Calculated properties

binary-encounter-Bethe (BEB) theory on Hartree-Fock orbitals with an ωB97M-V threshold predicts that gaseous GeCl3(NEt2) (name: trichloro(diethylamino)germane) (remark: not checked against measurements) has a k_ion (Maxwellian electrons, kBT = 2 eV) of 3.9e-16 m³/s, a k_ion (Maxwellian electrons, kBT = 3 eV) of 3.6e-15 m³/s, a k_ion (Maxwellian electrons, kBT = 5 eV) of 2.6e-14 m³/s and a k_ion (Maxwellian electrons, kBT = 10 eV) of 1.5e-13 m³/s. binary-encounter-Bethe (BEB) theory on Hartree-Fock orbitals with an ωB97M-V threshold predicts that gaseous IrCp(CO) (name: carbonyl(cyclopentadienyl)iridium) (remark: not checked against measurements; Hartree-Fock's electronic state may differ from DFT's; a ground state's spin is unsure) has a k_ion (Maxwellian electrons, kBT = 2 eV) of 9.6e-16 m³/s, a k_ion (Maxwellian electrons, kBT = 3 eV) of 5.5e-15 m³/s, a k_ion (Maxwellian electrons, kBT = 5 eV) of 2.9e-14 m³/s and a k_ion (Maxwellian electrons, kBT = 10 eV) of 1.3e-13 m³/s. binary-encounter-Bethe (BEB) theory on Hartree-Fock orbitals with an ωB97M-V threshold predicts that gaseous GeH(NH2) (name: amidohydridogermanium) (remark: not checked against measurements) has a k_ion (Maxwellian electrons, kBT = 2 eV) of 3.8e-16 m³/s, a k_ion (Maxwellian electrons, kBT = 3 eV) of 2.5e-15 m³/s, a k_ion (Maxwellian electrons, kBT = 5 eV) of 1.3e-14 m³/s and a k_ion (Maxwellian electrons, kBT = 10 eV) of 5.8e-14 m³/s. binary-encounter-Bethe (BEB) theory on Hartree-Fock orbitals with an ωB97M-V threshold gives gaseous Ge(SH)4 (name: tetrakis(sulfanyl)germane) (remark: not checked against measurements) a k_ion (Maxwellian electrons, kBT = 2 eV) of 5.8e-16 m³/s, a k_ion (Maxwellian electrons, kBT = 3 eV) of 4.7e-15 m³/s, a k_ion (Maxwellian electrons, kBT = 5 eV) of 2.9e-14 m³/s and a k_ion (Maxwellian electrons, kBT = 10 eV) of 1.4e-13 m³/s. binary-encounter-Bethe (BEB) theory on Hartree-Fock orbitals with an ωB97M-V threshold predicts that gaseous SiH3(nPr) (name: propylsilane) (remark: not checked against measurements) has a k_ion (Maxwellian electrons, kBT = 2 eV) of 1.8e-16 m³/s, a k_ion (Maxwellian electrons, kBT = 3 eV) of 1.9e-15 m³/s, a k_ion (Maxwellian electrons, kBT = 5 eV) of 1.4e-14 m³/s and a k_ion (Maxwellian electrons, kBT = 10 eV) of 8.2e-14 m³/s. binary-encounter-Bethe (BEB) theory on Hartree-Fock orbitals with an ωB97M-V threshold gives gaseous SiHFCl (name: chlorofluorosilyl radical) (remark: not checked against measurements) a k_ion (Maxwellian electrons, kBT = 2 eV) of 1.7e-16 m³/s, a k_ion (Maxwellian electrons, kBT = 3 eV) of 1.3e-15 m³/s, a k_ion (Maxwellian electrons, kBT = 5 eV) of 8.6e-15 m³/s and a k_ion (Maxwellian electrons, kBT = 10 eV) of 4.6e-14 m³/s. binary-encounter-Bethe (BEB) theory on Hartree-Fock orbitals with an ωB97M-V threshold gives gaseous ReO3Me (name: methyltrioxorhenium) (remark: not checked against measurements; Hartree-Fock's electronic state may differ from DFT's) a k_ion (Maxwellian electrons, kBT = 2 eV) of 5.7e-17 m³/s, a k_ion (Maxwellian electrons, kBT = 3 eV) of 7.5e-16 m³/s, a k_ion (Maxwellian electrons, kBT = 5 eV) of 7.2e-15 m³/s and a k_ion (Maxwellian electrons, kBT = 10 eV) of 5e-14 m³/s. binary-encounter-Bethe (BEB) theory on Hartree-Fock orbitals with an ωB97M-V threshold predicts that gaseous Mo(CO)2 (name: dicarbonylmolybdenum) (remark: not checked against measurements; Hartree-Fock's electronic state may differ from DFT's; a ground state's spin is unsure) has a k_ion (Maxwellian electrons, kBT = 2 eV) of 8.9e-16 m³/s, a k_ion (Maxwellian electrons, kBT = 3 eV) of 4.7e-15 m³/s, a k_ion (Maxwellian electrons, kBT = 5 eV) of 2.2e-14 m³/s and a k_ion (Maxwellian electrons, kBT = 10 eV) of 9.1e-14 m³/s. binary-encounter-Bethe (BEB) theory on Hartree-Fock orbitals with an ωB97M-V threshold predicts that gaseous PtCl(CO) (name: carbonylchloroplatinum) (remark: not checked against measurements; Hartree-Fock's electronic state may differ from DFT's) has a k_ion (Maxwellian electrons, kBT = 2 eV) of 2.7e-16 m³/s, a k_ion (Maxwellian electrons, kBT = 3 eV) of 2.3e-15 m³/s, a k_ion (Maxwellian electrons, kBT = 5 eV) of 1.5e-14 m³/s and a k_ion (Maxwellian electrons, kBT = 10 eV) of 7.7e-14 m³/s. binary-encounter-Bethe (BEB) theory on Hartree-Fock orbitals with an ωB97M-V threshold predicts that gaseous ZnCl(NC4H8) (name: chloro(pyrrolidino)zinc) (remark: not checked against measurements) has a k_ion (Maxwellian electrons, kBT = 2 eV) of 5.3e-16 m³/s, a k_ion (Maxwellian electrons, kBT = 3 eV) of 3.7e-15 m³/s, a k_ion (Maxwellian electrons, kBT = 5 eV) of 2.3e-14 m³/s and a k_ion (Maxwellian electrons, kBT = 10 eV) of 1.2e-13 m³/s. binary-encounter-Bethe (BEB) theory on Hartree-Fock orbitals with an ωB97M-V threshold predicts that gaseous W(CO)(NH3) (name: ammine(carbonyl)tungsten) (remark: not checked against measurements; Hartree-Fock's electronic state may differ from DFT's) has a k_ion (Maxwellian electrons, kBT = 2 eV) of 2.5e-15 m³/s, a k_ion (Maxwellian electrons, kBT = 3 eV) of 1e-14 m³/s, a k_ion (Maxwellian electrons, kBT = 5 eV) of 3.7e-14 m³/s and a k_ion (Maxwellian electrons, kBT = 10 eV) of 1.2e-13 m³/s. binary-encounter-Bethe (BEB) theory on Hartree-Fock orbitals with an ωB97M-V threshold predicts that gaseous Ti(OMe)4(OH2) (name: aquatetramethoxotitanium) (remark: not checked against measurements; Hartree-Fock's electronic state may differ from DFT's) has a k_ion (Maxwellian electrons, kBT = 2 eV) of 2.9e-16 m³/s, a k_ion (Maxwellian electrons, kBT = 3 eV) of 2.8e-15 m³/s, a k_ion (Maxwellian electrons, kBT = 5 eV) of 2.1e-14 m³/s and a k_ion (Maxwellian electrons, kBT = 10 eV) of 1.3e-13 m³/s. binary-encounter-Bethe (BEB) theory on Hartree-Fock orbitals with an ωB97M-V threshold gives gaseous InH3(AsH3) (name: (arsine)trihydridoindium) (remark: not checked against measurements) a k_ion (Maxwellian electrons, kBT = 2 eV) of 4.2e-16 m³/s, a k_ion (Maxwellian electrons, kBT = 3 eV) of 3.1e-15 m³/s, a k_ion (Maxwellian electrons, kBT = 5 eV) of 1.8e-14 m³/s and a k_ion (Maxwellian electrons, kBT = 10 eV) of 8.5e-14 m³/s. binary-encounter-Bethe (BEB) theory on Hartree-Fock orbitals with an ωB97M-V threshold predicts that gaseous InMe(NEtMe) (name: (ethylmethylamido)(methyl)indium) (remark: not checked against measurements) has a k_ion (Maxwellian electrons, kBT = 2 eV) of 9.1e-16 m³/s, a k_ion (Maxwellian electrons, kBT = 3 eV) of 5.2e-15 m³/s, a k_ion (Maxwellian electrons, kBT = 5 eV) of 2.7e-14 m³/s and a k_ion (Maxwellian electrons, kBT = 10 eV) of 1.3e-13 m³/s. binary-encounter-Bethe (BEB) theory on Hartree-Fock orbitals with an ωB97M-V threshold gives gaseous FeH2(CO)2 (name: dicarbonyldihydridoiron) (remark: not checked against measurements; Hartree-Fock's electronic state may differ from DFT's) a k_ion (Maxwellian electrons, kBT = 2 eV) of 2.5e-16 m³/s, a k_ion (Maxwellian electrons, kBT = 3 eV) of 1.8e-15 m³/s, a k_ion (Maxwellian electrons, kBT = 5 eV) of 1.1e-14 m³/s and a k_ion (Maxwellian electrons, kBT = 10 eV) of 5.6e-14 m³/s. binary-encounter-Bethe (BEB) theory on Hartree-Fock orbitals with an ωB97M-V threshold gives gaseous TiCl3(OiPr) (name: trichloro(isopropoxo)titanium) (remark: not checked against measurements; Hartree-Fock's electronic state may differ from DFT's) a k_ion (Maxwellian electrons, kBT = 2 eV) of 2.2e-16 m³/s, a k_ion (Maxwellian electrons, kBT = 3 eV) of 2.5e-15 m³/s, a k_ion (Maxwellian electrons, kBT = 5 eV) of 2.1e-14 m³/s and a k_ion (Maxwellian electrons, kBT = 10 eV) of 1.3e-13 m³/s. binary-encounter-Bethe (BEB) theory on Hartree-Fock orbitals with an ωB97M-V threshold predicts that gaseous AlMe2(dmae) (name: (2-dimethylaminoethoxo)dimethylaluminium) (remark: not checked against measurements) has a k_ion (Maxwellian electrons, kBT = 2 eV) of 4.8e-16 m³/s, a k_ion (Maxwellian electrons, kBT = 3 eV) of 3.8e-15 m³/s, a k_ion (Maxwellian electrons, kBT = 5 eV) of 2.6e-14 m³/s and a k_ion (Maxwellian electrons, kBT = 10 eV) of 1.4e-13 m³/s. binary-encounter-Bethe (BEB) theory on Hartree-Fock orbitals with an ωB97M-V threshold predicts that gaseous Ni(EtCp)2 (name: bis(ethylcyclopentadienyl)nickel) (remark: not checked against measurements; Hartree-Fock's electronic state may differ from DFT's) has a k_ion (Maxwellian electrons, kBT = 2 eV) of 1.8e-15 m³/s, a k_ion (Maxwellian electrons, kBT = 3 eV) of 9.8e-15 m³/s, a k_ion (Maxwellian electrons, kBT = 5 eV) of 5.1e-14 m³/s and a k_ion (Maxwellian electrons, kBT = 10 eV) of 2.4e-13 m³/s. binary-encounter-Bethe (BEB) theory on Hartree-Fock orbitals with an ωB97M-V threshold gives gaseous FeO (name: iron monoxide) (remark: not checked against measurements; its ionization threshold is unsure; Hartree-Fock's electronic state may differ from DFT's) a k_ion (Maxwellian electrons, kBT = 2 eV) of 2.4e-16 m³/s, a k_ion (Maxwellian electrons, kBT = 3 eV) of 1.5e-15 m³/s, a k_ion (Maxwellian electrons, kBT = 5 eV) of 7.7e-15 m³/s and a k_ion (Maxwellian electrons, kBT = 10 eV) of 3.4e-14 m³/s. binary-encounter-Bethe (BEB) theory on Hartree-Fock orbitals with an ωB97M-V threshold predicts that gaseous MoCp2(NH2)2 (name: diamidobis(cyclopentadienyl)molybdenum) (remark: not checked against measurements; Hartree-Fock's electronic state may differ from DFT's) has a k_ion (Maxwellian electrons, kBT = 2 eV) of 2.3e-15 m³/s, a k_ion (Maxwellian electrons, kBT = 3 eV) of 1.2e-14 m³/s, a k_ion (Maxwellian electrons, kBT = 5 eV) of 5.8e-14 m³/s and a k_ion (Maxwellian electrons, kBT = 10 eV) of 2.5e-13 m³/s. binary-encounter-Bethe (BEB) theory on Hartree-Fock orbitals with an ωB97M-V threshold gives gaseous SnCl3(NH2) (name: amidotrichlorotin) (remark: not checked against measurements) a k_ion (Maxwellian electrons, kBT = 2 eV) of 1.9e-16 m³/s, a k_ion (Maxwellian electrons, kBT = 3 eV) of 2.1e-15 m³/s, a k_ion (Maxwellian electrons, kBT = 5 eV) of 1.7e-14 m³/s and a k_ion (Maxwellian electrons, kBT = 10 eV) of 9.5e-14 m³/s. binary-encounter-Bethe (BEB) theory on Hartree-Fock orbitals with an ωB97M-V threshold gives gaseous RhO(OH)2 (name: dihydroxooxorhodium) (remark: not checked against measurements; Hartree-Fock's electronic state may differ from DFT's) a k_ion (Maxwellian electrons, kBT = 2 eV) of 9.8e-17 m³/s, a k_ion (Maxwellian electrons, kBT = 3 eV) of 9.7e-16 m³/s, a k_ion (Maxwellian electrons, kBT = 5 eV) of 7.7e-15 m³/s and a k_ion (Maxwellian electrons, kBT = 10 eV) of 4.8e-14 m³/s. binary-encounter-Bethe (BEB) theory on Hartree-Fock orbitals with an ωB97M-V threshold gives gaseous ScCl3(PH3) (name: trichloro(phosphine)scandium) (remark: not checked against measurements; Hartree-Fock's electronic state may differ from DFT's) a k_ion (Maxwellian electrons, kBT = 2 eV) of 2.7e-16 m³/s, a k_ion (Maxwellian electrons, kBT = 3 eV) of 2.8e-15 m³/s, a k_ion (Maxwellian electrons, kBT = 5 eV) of 2.1e-14 m³/s and a k_ion (Maxwellian electrons, kBT = 10 eV) of 1.2e-13 m³/s. binary-encounter-Bethe (BEB) theory on Hartree-Fock orbitals with an ωB97M-V threshold predicts that gaseous InH2Cl (name: chlorodihydridoindium) (remark: not checked against measurements) has a k_ion (Maxwellian electrons, kBT = 2 eV) of 1.8e-16 m³/s, a k_ion (Maxwellian electrons, kBT = 3 eV) of 1.7e-15 m³/s, a k_ion (Maxwellian electrons, kBT = 5 eV) of 1.1e-14 m³/s and a k_ion (Maxwellian electrons, kBT = 10 eV) of 5.9e-14 m³/s. binary-encounter-Bethe (BEB) theory on Hartree-Fock orbitals with an ωB97M-V threshold gives gaseous InCl(OiPr) (name: chloro(isopropoxo)indium) (remark: not checked against measurements) a k_ion (Maxwellian electrons, kBT = 2 eV) of 3.6e-16 m³/s, a k_ion (Maxwellian electrons, kBT = 3 eV) of 2.9e-15 m³/s, a k_ion (Maxwellian electrons, kBT = 5 eV) of 1.9e-14 m³/s and a k_ion (Maxwellian electrons, kBT = 10 eV) of 1e-13 m³/s. binary-encounter-Bethe (BEB) theory on Hartree-Fock orbitals with an ωB97M-V threshold gives gaseous IrH2Cl2 (name: dichlorodihydridoiridium) (remark: not checked against measurements; Hartree-Fock's electronic state may differ from DFT's) a k_ion (Maxwellian electrons, kBT = 2 eV) of 2e-16 m³/s, a k_ion (Maxwellian electrons, kBT = 3 eV) of 1.9e-15 m³/s, a k_ion (Maxwellian electrons, kBT = 5 eV) of 1.4e-14 m³/s and a k_ion (Maxwellian electrons, kBT = 10 eV) of 8e-14 m³/s. binary-encounter-Bethe (BEB) theory on Hartree-Fock orbitals with an ωB97M-V threshold predicts that gaseous AlMe(OMe)2 (name: dimethoxo(methyl)aluminium) (remark: not checked against measurements) has a k_ion (Maxwellian electrons, kBT = 2 eV) of 2.6e-16 m³/s, a k_ion (Maxwellian electrons, kBT = 3 eV) of 2.3e-15 m³/s, a k_ion (Maxwellian electrons, kBT = 5 eV) of 1.6e-14 m³/s and a k_ion (Maxwellian electrons, kBT = 10 eV) of 9.1e-14 m³/s. binary-encounter-Bethe (BEB) theory on Hartree-Fock orbitals with an ωB97M-V threshold predicts that gaseous NtBu (name: tert-butylnitrene) (remark: not checked against measurements) has a k_ion (Maxwellian electrons, kBT = 2 eV) of 1.6e-16 m³/s, a k_ion (Maxwellian electrons, kBT = 3 eV) of 1.5e-15 m³/s, a k_ion (Maxwellian electrons, kBT = 5 eV) of 1.2e-14 m³/s and a k_ion (Maxwellian electrons, kBT = 10 eV) of 7.2e-14 m³/s. binary-encounter-Bethe (BEB) theory on Hartree-Fock orbitals with an ωB97M-V threshold gives gaseous ScOF (name: fluorooxoscandium) (remark: not checked against measurements; Hartree-Fock's electronic state may differ from DFT's) a k_ion (Maxwellian electrons, kBT = 2 eV) of 2e-16 m³/s, a k_ion (Maxwellian electrons, kBT = 3 eV) of 1.5e-15 m³/s, a k_ion (Maxwellian electrons, kBT = 5 eV) of 9.2e-15 m³/s and a k_ion (Maxwellian electrons, kBT = 10 eV) of 4.5e-14 m³/s. binary-encounter-Bethe (BEB) theory on Hartree-Fock orbitals with an ωB97M-V threshold gives gaseous ScH3 (name: scandium trihydride) (remark: not checked against measurements; Hartree-Fock's electronic state may differ from DFT's) a k_ion (Maxwellian electrons, kBT = 2 eV) of 3.2e-16 m³/s, a k_ion (Maxwellian electrons, kBT = 3 eV) of 2.3e-15 m³/s, a k_ion (Maxwellian electrons, kBT = 5 eV) of 1.3e-14 m³/s and a k_ion (Maxwellian electrons, kBT = 10 eV) of 5.5e-14 m³/s. binary-encounter-Bethe (BEB) theory on Hartree-Fock orbitals with an ωB97M-V threshold gives gaseous MoBr2(CO)4 (name: dibromotetracarbonylmolybdenum) (remark: not checked against measurements; Hartree-Fock's electronic state may differ from DFT's) a k_ion (Maxwellian electrons, kBT = 2 eV) of 6.3e-16 m³/s, a k_ion (Maxwellian electrons, kBT = 3 eV) of 4.8e-15 m³/s, a k_ion (Maxwellian electrons, kBT = 5 eV) of 2.9e-14 m³/s and a k_ion (Maxwellian electrons, kBT = 10 eV) of 1.5e-13 m³/s. binary-encounter-Bethe (BEB) theory on Hartree-Fock orbitals with an ωB97M-V threshold gives gaseous Co(CO)4 (name: tetracarbonylcobalt) (remark: not checked against measurements; Hartree-Fock's electronic state may differ from DFT's) a k_ion (Maxwellian electrons, kBT = 2 eV) of 3.4e-16 m³/s, a k_ion (Maxwellian electrons, kBT = 3 eV) of 1.9e-15 m³/s, a k_ion (Maxwellian electrons, kBT = 5 eV) of 1.1e-14 m³/s and a k_ion (Maxwellian electrons, kBT = 10 eV) of 6.2e-14 m³/s.